According to r2SCAN+rVV10 on rev-vdW-DF2 geometries, an ordered monolayer of the alkyne C20H38 (R-C≡CH → RCC* + ½ H2, R = octadecyl) on bare Cu(100) surface (4.51 × 10¹⁴ molecules/cm², 2 per cell) (remark: this kind of calculation missed its lab check; such changes were mostly too negative) has a work function shift ΔΦ on coating of -1.80 eV.
At the rev-vdW-DF2 level, an ordered monolayer of the phosphonic acid C4H11O3P (R-PO(OH)2 → RPO3H* + H*, R = butyl, H* on a surface anion) on adsorbate-free monoclinic WO₃(001) surface (3.69 × 10¹⁴ molecules/cm², 2 per cell) (remark: this kind of calculation missed its lab check; such changes were mostly too negative; protons moved, so the layer isn't quite the equation's product) shows a coating-induced vacuum level shift without band bending of -1.86 eV.
According to BEEF-vdW on rev-vdW-DF2 geometries, an ordered monolayer of the thiol C8H18S (R-SH → RS* + H*, R = octyl, H* on a surface anion) on bare rutile TiO2(110) (3.49 × 10¹⁴ molecules/cm², 2 per cell) (remark: this kind of calculation missed its lab check; sensitive to the slab's thickness; such changes were mostly too negative; protons moved, so the layer isn't quite the equation's product) has a coating-induced vacuum level shift without band bending of -1.13 eV.
According to rev-vdW-DF2, an ordered monolayer of the alcohol C4H10O (R-OH → RO* + H*, R = butyl, H* on a surface anion) on bare monoclinic HfO2(001) (3.79 molecules per nm², 1 per cell) (remark: this kind of calculation missed its lab check; such changes were mostly too negative) has a coating-induced vacuum level shift without band bending of -1.48 eV.
According to rev-vdW-DF2, an ordered monolayer of the phosphonic acid C12H27O3P (R-PO(OH)2 → RPO3H* + H*, R = dodecyl, H* on a surface anion) on clean (0001) facet of α-phase Al₂O₃ (3.41 × 10¹⁴ molecules/cm², 2 per cell) (remark: this kind of calculation missed its lab check; such changes were mostly too negative; protons moved, so the layer isn't quite the equation's product; includes a rearrangement of the surface) has a coating-induced vacuum level shift without band bending of -0.63 eV.
According to optB88-vdW on rev-vdW-DF2 geometries, an ordered monolayer of the phosphonic acid C12H11O3P (R-PO(OH)2 → RPO3H* + ½ H2, R = biphenyl-4-yl) on bare Ru(0001) (4.54 molecules per nm², 2 per cell) (remark: this kind of calculation missed its lab check; such changes were mostly too negative; noisy by about 0.05 eV) has a work function shift ΔΦ on coating of -2.76 eV.
At the r2SCAN+rVV10 on rev-vdW-DF2 geometries level, an ordered monolayer of the phosphonic acid C6H6F9O3P (R-PO(OH)2 → RPO3H* + ½ H2, R = 1H,1H,2H,2H-perfluorohexyl) on bare W(110) (2.83 molecules per nm², 1 per cell) (remark: this kind of calculation missed its lab check; such changes were mostly too negative) shows a work function shift ΔΦ on coating of -1.89 eV.
At the optB88-vdW on rev-vdW-DF2 geometries level, an ordered monolayer of the aminosilane C16H34F3NSi (O-H* + R-SiMe2(NMe2) → O-SiMe2R* + HNMe2, R = 12,12,12-trifluorododecyl) on (0001)-oriented alpha-quartz SiO₂ substrate with 9.7 geminal surface hydroxyls per nm² (3.25 × 10¹⁴ molecules/cm², 2 per cell) (remark: this kind of calculation missed its lab check; such changes were mostly too negative) shows a coating-induced vacuum level shift without band bending of 0.27 eV.
According to r2SCAN+rVV10 on rev-vdW-DF2 geometries, an ordered monolayer of the phosphonic acid C12H27O3P (R-PO(OH)2 → RPO3* + H2, R = dodecyl) on bare Au(111) surface (3.92 × 10¹⁴ molecules/cm², 2 per cell) (remark: this kind of calculation missed its lab check; such changes were mostly too negative; without the herringbone reconstruction) has a work function shift ΔΦ on coating of 0.29 eV.
At the BEEF-vdW on rev-vdW-DF2 geometries level, an ordered monolayer of the amine C18H39N (R-NH2 → RNH2*, R = octadecyl) on bare Cu₂O(111) surface (4.84 × 10¹⁴ molecules/cm², 3 per cell) (remark: this kind of calculation missed its lab check; such changes were mostly too negative; a non-stoichiometric surface may be more stable; not every molecule is bonded to the surface; includes a rearrangement of the surface) shows a coating-induced vacuum level shift without band bending of -2.50 eV.
At the r2SCAN+rVV10 on rev-vdW-DF2 geometries level, an ordered monolayer of the thiol C6H6S (R-SH → RS* + ½ H2, R = phenyl) on bare Ag(111) surface (3.97 × 10¹⁴ molecules/cm², 2 per cell) (remark: this kind of calculation missed its lab check; without the metal adatoms that real thiolates bind; such changes were mostly too negative) shows a work function shift ΔΦ on coating of -0.48 eV.
According to rev-vdW-DF2, an ordered monolayer of the phosphonic acid C4H11O3P (R-PO(OH)2 → RPO3H* + ½ H2, R = butyl) on bare Co(0001) surface (4.76 × 10¹⁴ molecules/cm², 1 per cell) (remark: this kind of calculation missed its lab check; such changes were mostly too negative) has a work function shift ΔΦ on coating of -1.73 eV.
At the rev-vdW-DF2 level, an ordered monolayer of the phosphonic acid C12H27O3P (R-PO(OH)2 → RPO3H* + ½ H2, R = dodecyl) on bare Ir(111) surface (3.93 × 10¹⁴ molecules/cm², 1 per cell) (remark: this kind of calculation missed its lab check; such changes were mostly too negative) shows a work function shift ΔΦ on coating of -2.08 eV.
According to BEEF-vdW on rev-vdW-DF2 geometries, an ordered monolayer of the silanetriol C4H12O3Si (O-H* + R-Si(OH)3 → O-Si(OH)2R* + H2O, R = butyl) on β-Si₃N₄(0001) terminated with 6.0 OH nm⁻² and 6.0 NH nm⁻² (4 × 10¹⁴ molecules/cm², 2 per cell) (remark: this kind of calculation missed its lab check; such changes were mostly too negative; the silanes aren't cross-linked) has a coating-induced vacuum level shift without band bending of -1.62 eV.
At the r2SCAN+rVV10 on rev-vdW-DF2 geometries level, an ordered monolayer of the phosphonic acid C6H6F9O3P (R-PO(OH)2 → RPO3H* + ½ H2, R = 1H,1H,2H,2H-perfluorohexyl) on bare Mo(110) surface (2.86 × 10¹⁴ molecules/cm², 1 per cell) (remark: this kind of calculation missed its lab check; such changes were mostly too negative) shows a work function shift ΔΦ on coating of -0.84 eV.
At the r2SCAN+rVV10 on rev-vdW-DF2 geometries level, an ordered monolayer of the thiol C8H18S (R-SH → RS* + H*, R = octyl, H* on a surface anion) on bare GaN(10-10) (2.43 molecules per nm², 2 per cell) (remark: this kind of calculation missed its lab check; such changes were mostly too negative) shows a coating-induced vacuum level shift without band bending of -0.69 eV.